{"compound": "gas-phase reaction MoF6 + SiH3NHSiH3 → Mo(N(SiH3)2)F5 + HF", "system": "second reactant: a molecular model of an imide bridge; surface modeled: silicon nitride", "method": "ωB97X-D3(BJ)", "length of the newly formed Mo–N bond in the first product [Å]": 1.88, "Mayer's bond order for the new molybdenum-nitrogen bond in the first-listed product": 1.24, "q_Hirshfeld(Mo) in product 1 [e]": 1.07, "H-F distance (new bond, second product) [Å]": 0.93, "H-F Mayer BO (bond formed, product 2)": 0.97}
{"compound": "gaseous Mo(NtBu)2Cl2", "method": "PBE0-D3(BJ)", "interatomic distance between the central molybdenum atom and the nitrogen atom of the ligand [Å]": 1.712, "interatomic distance between the central molybdenum atom and the chlorine atom of the ligand [Å]": 2.288, "partial charge on the central Mo from IAO population analysis [e]": 1.28, "net Bader charge on the Mo center [e]": 2.20}
{"compound": "gas-phase reaction Mo(MeCp)(CO)2(NO) + Si(NH2)4 → Mo(NH2)(CO)2(NO) + Si(NH2)3(cyclo[C(CH3)CHCHCHCH])", "system": "second reactant: a molecular model of an amino group; surface modeled: silicon nitride", "method": "ωB97X-D3(BJ)", "length of the newly formed Mo–N bond in the first product [Å]": 1.99, "Mayer's bond order for the new molybdenum-nitrogen bond in the first-listed product": 0.86, "q_Hirshfeld(Mo) in product 1 [e]": 0.50, "Si-C distance (new bond, second product) [Å]": 1.92, "Si-C Mayer BO (bond formed, product 2)": 0.86, "Si Hirshfeld charge (product 2) [e]": 0.45}
{"compound": "gaseous Mo(N2)", "system": "name: (dinitrogen)molybdenum", "method": "ωB97X-D3(BJ)", "centre-to-ligand Mo–N distance [Å]": 4.030}
{"compound": "gaseous Mo(NtBu)(OH)⁺", "system": "triplet, cation of: (tert-butylimido)(hydroxo)molybdenum", "method": "ωB97X-D3(BJ)", "molybdenum–nitrogen distance [Å]": 1.667, "molybdenum–oxygen distance [Å]": 1.840, "θ_N-Mo-O [°]": 115}
{"compound": "the gas-phase reaction MoCl5 + Si(NH2)4 → Mo(NHSi(NH2)3)Cl4 + HCl", "system": "second reactant: a molecular model of an amino group; surface modeled: silicon nitride", "method": "ωB97X-V", "remark": "the new group bends back onto the metal, which a surface may not allow", "length of the newly formed Mo–N bond in the first product [Å]": 1.90, "Mayer's bond order for the new molybdenum-nitrogen bond in the first-listed product": 1.21, "q_Hirshfeld(Mo) in product 1 [e]": 0.69}
{"compound": "gas-phase reaction MoOF4 + Si(NH2)(OSiH3)3 → MoO(NHSi(OSiH3)3)F3 + HF", "system": "second reactant: a molecular model of an amino group on oxide; surface modeled: silicon oxynitride", "method": "ωB97X-D3(BJ)", "remark": "the new group bends back onto the metal, which a surface may not allow", "length of the newly formed Mo–N bond in the first product [Å]": 1.92, "Mayer's bond order for the new molybdenum-nitrogen bond in the first-listed product": 1.11, "q_Hirshfeld(Mo) in product 1 [e]": 1.01}
{"compound": "gaseous Mo(NtBu)2(OH)⁻", "system": "singlet, anion of: bis(tert-butylimido)(hydroxo)molybdenum", "method": "ωB97X-D3(BJ)", "centre-to-ligand Mo–N distance [Å]": 1.749, "molybdenum–oxygen distance [Å]": 1.960, "nitrogen–molybdenum–nitrogen angle [°]": 115, "θ_N-Mo-O [°]": 122}
{"compound": "gaseous Mo(NtBu)2H(StBu)", "method": "PBE0-D3(BJ)", "interatomic distance between the central molybdenum atom and the nitrogen atom of the ligand [Å]": 1.721, "interatomic distance between the central molybdenum atom and the hydrogen atom of the ligand [Å]": 1.713, "interatomic distance between the central molybdenum atom and the sulfur atom of the ligand [Å]": 2.327, "partial charge on the central Mo from IAO population analysis [e]": 1.11, "net Bader charge on the Mo center [e]": 2.00}
{"compound": "gaseous Mo(NtBu)2(OH)2", "system": "name: bis(tert-butylimido)dihydroxomolybdenum", "method": "ωB97X-D3(BJ)", "centre-to-ligand Mo–N distance [Å]": 1.718, "centre-to-ligand Mo–O distance [Å]": 1.911, "nitrogen–molybdenum–nitrogen angle [°]": 112, "smallest angle subtended at molybdenum by its nitrogen and oxygen neighbours [°]": 107, "largest ∠N–Mo–O [°]": 109, "oxygen–molybdenum–oxygen angle [°]": 114}
{"compound": "the product complex of the gas-phase silylation Mo(N(CH3)2)4 + SiH4 → Mo(N(CH3)2)3(SiH3) + HN(CH3)2", "system": "singlet", "method": "ωB97X-D3(BJ)", "distance between the Mo and N atoms whose bond is broken in the reaction [Å]": 2.43, "Mo-N Mayer bond order (bond broken by the reaction)": 0.29, "distance between the H and Si atoms whose bond is broken in the reaction [Å]": 2.81, "H-Si Mayer bond order (bond broken by the reaction)": 0.00, "Mo–Si distance (bond formed in the reaction) [Å]": 2.50, "MBO(Mo–Si) for the bond formed during the reaction": 0.99}
{"compound": "gaseous Mo(NtBu)2H", "system": "name: bis(tert-butylimido)hydridomolybdenum", "method": "ωB97X-D3(BJ)", "centre-to-ligand Mo–N distance [Å]": 1.722, "centre-to-ligand Mo–H distance [Å]": 1.734, "θ_H-Mo-N [°]": 107, "nitrogen–molybdenum–nitrogen angle [°]": 114}
{"compound": "gaseous Mo(NH2)⁻", "system": "quintet, anion of: amidomolybdenum", "method": "ωB97X-D3(BJ)", "molybdenum–nitrogen distance [Å]": 2.025}